First-principles data

crystal & space group & system & method & remark & result \\
\hline
platinum silicide Pt5Si & I4/mcm, tetragonal & (105) surface plane & r²SCAN & - & surface energy 1.68 J/m2 \\
SrPd3 intermetallic & Pm-3m, cubic & hydrogen interstitial & r²SCAN & - & binding energy of one added H atom 0.72 eV; volume that one added H atom takes up 3.4 Å³; change of the cell's net moment with one H atom added 0.00 μB \\
Si with 10% Ge, doped with 10^19.55 cm⁻³ B, grown at 400 °C & - & - & VASP (PBEsol with hybrid band edges) & - & log10 of the holes per cm³ 19.55; acceptor level 0.0254 eV; supersaturation 0.619 eV \\
10^16.5 cm⁻³ Zn-doped GaSe from growth at 900 °C and anion share 0 & - & - & VASP (PBEsol with hybrid band edges) & in holes, at the solubility limit & log10 of the doping limit per cm³ 14.70 \\